First-principles data

Crystal; Symmetry; Case; Functional; Remark; Result
HfVSe4; Pc; -; DFT (LDA); -; "density of states within about 0.4 eV of the Fermi level 0.480 states/eV per atom; spin polarisation near the Fermi level 60.91 %; largest spin moment on one atom 1.137 μB"
monoclinic Sc3InGaN5 (scandium indium gallium nitride); Cm, #8; -1.2% biaxial strain in the (001) plane; DFT-PBEsol; -; "energy relative to the unstrained cell 4.207 meV/atom; mean in-plane stress, positive in tension -4.970 GPa"
cubic CdZnGa4O8 (cadmium zinc gallium oxide); F-43m, #216; +2% uniaxial strain along [001]; DFT-PBEsol; -; volume 11 Å³/atom
tetragonal intermetallic TaNb3Co8; P-4m2, #115; -3% biaxial strain in the (001) plane, other dimensions held; DFT (LDA); -; "mean distance to the nearest neighbour 2.388 Å; shortest distance from Ta to its first shell of neighbours 2.655 Å; longest distance from Ta to its first shell of neighbours 2.803 Å"
Sb2STe2; -; 2D form; DFT-PBE; doubtful; ionization potential 5.6 eV
monoclinic ZrTa5C6 (zirconium tantalum carbide); P2/m, #10; -2% biaxial strain in the (001) plane; DFT-PBEsol; -; volume 11 Å³/atom
Pt4GeSi; P-6m2; at 2.5 GPa; DFT-PBEsol; -; volume 15 Å³/atom
tetragonal ZrSi5N8; I-4, #82; -; DFT (LDA); doubtful; hole mass (harmonic mean over directions) 1.604 m_e
orthorhombic intermetallic TaMo; Cmmm, #65; -; DFT-r2SCAN; -; volume 17 Å³/atom
hexagonal ScCrC2 (scandium chromium carbide); P6_3/mmc, #194; -; BLYP; -; volume 11 Å³/atom
hexagonal HfZrN2 (hafnium zirconium nitride); P-6m2, #187; -; DFT (LDA); -; volume 11 Å³/atom
monoclinic IrPd2NiSi4 (iridium palladium nickel silicide); Pm, #6; -; DFT (LDA); -; volume 14 Å³/atom
trigonal In2AlNSb2; P3m1, #156; at 2 GPa; DFT-PBEsol; -; "lattice constant a 4.076 Å; lattice constant c 10.31 Å; density 5.753 g/cm³; mean distance to the nearest neighbour 2.357 Å; mean distance from the N site to its 4 nearest neighbours 2.261 Å"
InGaSe2 (indium gallium selenide); -; 2D form, +0.75% biaxial strain in its plane; DFT-PBEsol; doubtful; electron affinity 4.3 eV
orthorhombic WAsBi; Pmn2_1, #31; -; DFT-PBE; -; volume 23 Å³/atom
ScTaO4; P-4m2; at 4 GPa; CHGNet 0.3.0 (machine-learned potential); -; volume 11 Å³/atom
rhombohedral Sc4InN5 (scandium indium nitride); R-3m, #166; -; DFT (LDA); -; hole mass (harmonic mean over directions) 0.381 m_e
rhombohedral InAlSb2 (indium aluminum antimonide); R3m, #160; -3% uniaxial strain along [0001], other dimensions held; SevenNet-0+D3(BJ) (machine-learned potential); -; lowest optical phonon at the zone centre (negative if imaginary) 44.23 cm⁻¹
Al3PAs2; Imm2; -; DFT-PBE; doubtful; electron effective mass 0.33 m_e
hexagonal NaLiBa2Sb2 (sodium lithium barium antimonide); P-62m, #189; -; PET-OMat-S (machine-learned potential); -; bulk modulus 28 GPa
WMo3Se6Te2; P3m1; -2% uniaxial strain along [1-100]; rev-vdW-DF2; -; "hole mass (harmonic mean over directions) 1.405 m_e; energy relative to the unstrained cell 4.544 meV/atom; uniaxial stress, positive in tension -3.314 GPa"
rhombohedral intermetallic Co3Ag3Sn2; R3m, #160; -; MACE-MPA-0 (machine-learned potential); -; "shear modulus (Hill average) 17.34 GPa; Young's modulus (Hill average) 48.56 GPa; elastic constant C11 118.0 GPa; elastic constant C12 88.08 GPa; elastic constant C13 61.47 GPa; elastic constant C33 92.94 GPa"
orthorhombic SnSi3C4; Pmm2, #25; -; rev-vdW-DF2; doubtful: the gap is so narrow that the bands may be crossed or inverted; calculated band gap 0.1 eV
orthorhombic intermetallic CaMn2Ga3; Cmcm, #63; -; DFT-PBE; -; magnetic moment 0.0 μB/atom